Calculated properties

Within r2SCAN with HSE06 band edges, crystalline V/amorphous Al2O3 (remark: a learned potential made the glass; doubtful) is found to have a p-type barrier height of 4.58 eV.

Tc3Si/amorphous Al2O3 was studied in r2SCAN with HSE06 band edges (remark: a learned potential made the glass; doubtful), where its p-type barrier height equals 4.09 eV.

Sc on amorphous SiO2 was studied in r2SCAN with HSE06 band edges (remark: a learned potential made the glass; doubtful), where its p-type barrier height equals 5.935 eV.

the amorphous Sn0.6Ta0.4O2.2–GaN interface was studied in r2SCAN with hybrid band edges (remark: a learned potential made the glass), where its valence-band offset ΔE_v (barrier for holes) equals 1.268 eV.

crystalline PtTa/amorphous HfSiO4, interfacial oxygen 2 nm⁻² was studied in r2SCAN with HSE06 band edges (remark: a learned potential made the glass; doubtful), where its p-type barrier height equals 4.345 eV.

TcTi/amorphous HfO2 was studied in r2SCAN with HSE06 band edges (remark: a learned potential made the glass; doubtful), where its p-type barrier height equals 4.017 eV.

the amorphous Ta2O5–GaN(0001) interface was studied in r2SCAN with dielectric-dependent hybrid r2SCAN band edges (remark: a learned potential made the glass; doubtful; this method failed its lab check), where its valence-band offset ΔE_v (barrier for holes) equals 0.90 eV.

Within r2SCAN with HSE06 band edges, NiRe on amorphous SiO2 (remark: a learned potential made the glass; doubtful) is found to have a p-type barrier height of 5.015 eV.

Within r2SCAN+rVV10 with HSE06 band edges, Pm-3m PrMg(111) on R-3m Bi2Se3(0001) (remark: this method failed a lab check: a barrier's change between two metals on one substrate; 4f levels left out) is found to have a p-type barrier height of 0.75 eV.

Within r2SCAN with HSE06 band edges, crystalline Ta3AlC4/amorphous HfO2, interfacial oxygen 7 nm⁻² (remark: a learned potential made the glass; doubtful) is found to have a p-type barrier height of 4.069 eV.

Within r2SCAN with hybrid band edges, the amorphous Sc0.8Al0.2O1.5–GaN interface (remark: a learned potential made the glass) is found to have a valence-band offset ΔE_v (barrier for holes) of 0.94 eV.

tetragonal BaNb4O6(001)/tetragonal Pb2ZrTiO6(110) [perovskite (100)] was studied in r2SCAN+rVV10 with HSE06 band edges (remark: this method failed a lab check: a barrier's change between two metals on one substrate), where its p-type barrier height equals 2.65 eV.

Within r2SCAN with HSE06 band edges, largely disordered TaTl/amorphous HfO2, interfacial oxygen 7 nm⁻² (remark: a learned potential made the glass; doubtful) is found to have a p-type barrier height of 3.614 eV.

Within r2SCAN with hybrid band edges, amorphous Sc0.6Hf0.4O1.7 on 4H-SiC (remark: a learned potential made the glass) is found to have a valence-band offset ΔE_v (barrier for holes) of 2.196 eV.

La3Cr on amorphous Al2O3 was studied in r2SCAN with HSE06 band edges (remark: a learned potential made the glass; doubtful), where its p-type barrier height equals 4.957 eV.

largely disordered AgRu/amorphous Al2O3, interfacial oxygen 4.5 nm⁻² was studied in r2SCAN with HSE06 band edges (remark: a learned potential made the glass; doubtful), where its p-type barrier height equals 3.299 eV.

CoNi on amorphous HfSiO4 was studied in r2SCAN with HSE06 band edges (remark: a learned potential made the glass; doubtful), where its p-type barrier height equals 4.288 eV.

crystalline Hf3AlN4 on amorphous Al2O3 with 7 O/nm² between them was studied in r2SCAN with HSE06 band edges (remark: a learned potential made the glass; doubtful), where its p-type barrier height equals 4.279 eV.

Within r2SCAN with HSE06 band edges, GaRe/amorphous Al2O3 (remark: a learned potential made the glass; doubtful) is found to have a p-type barrier height of 4.30 eV.

Within r2SCAN with HSE06 band edges, crystalline Ti3YC4/amorphous Al2O3 (remark: a learned potential made the glass; doubtful) is found to have a p-type barrier height of 5.004 eV.

the amorphous Nb0.9B0.1O2.4–4H-SiC interface was studied in r2SCAN with hybrid band edges (remark: a learned potential made the glass), where its valence-band offset ΔE_v (barrier for holes) equals 2.306 eV.

largely disordered Lu3Pt on amorphous HfSiO4 with 4.5 O/nm² between them was studied in r2SCAN with HSE06 band edges (remark: a learned potential made the glass; doubtful), where its p-type barrier height equals 5.133 eV.

largely disordered HfV/amorphous ZrO2, interfacial oxygen 7 nm⁻² was studied in r2SCAN with HSE06 band edges (remark: a learned potential made the glass; doubtful), where its p-type barrier height equals 4.183 eV.

Within r2SCAN with hybrid band edges, the amorphous Ba0.7La0.3O1.15–GaN interface (remark: a learned potential made the glass) is found to have a valence-band offset ΔE_v (barrier for holes) of -0.196 eV.

Within r2SCAN with HSE06 band edges, crystalline Mo3TaN4/amorphous HfO2, interfacial oxygen 2 nm⁻² (remark: a learned potential made the glass; doubtful) is found to have a p-type barrier height of 3.907 eV.

Within r2SCAN+rVV10 with HSE06 band edges, monolayer BiOI on TaS2 (remark: this method failed a lab check: a barrier's change between two contacts, against spectra) is found to have a p-type barrier height of 0.851 eV.

Hf3La on amorphous HfO2 was studied in r2SCAN with HSE06 band edges (remark: a learned potential made the glass; doubtful), where its p-type barrier height equals 4.515 eV.

Within r2SCAN with hybrid band edges, the amorphous Ca2Sc2O5–4H-SiC interface (remark: a learned potential made the glass) is found to have a valence-band offset ΔE_v (barrier for holes) of 2.244 eV.

Within r2SCAN with HSE06 band edges, crystalline W3TiN4 on amorphous HfSiO4 with 2 O/nm² between them (remark: a learned potential made the glass; doubtful) is found to have a p-type barrier height of 4.339 eV.

the amorphous Si0.8Nb0.2O2.1–4H-SiC interface was studied in r2SCAN with hybrid band edges (remark: a learned potential made the glass), where its valence-band offset ΔE_v (barrier for holes) equals 3.111 eV.

Within r2SCAN with HSE06 band edges, AlSi/amorphous ZrO2 (remark: a learned potential made the glass; doubtful) is found to have a p-type barrier height of 4.236 eV.

Within r2SCAN with HSE06 band edges, AlSb/amorphous SiO2 (remark: a learned potential made the glass; doubtful) is found to have a p-type barrier height of 4.946 eV.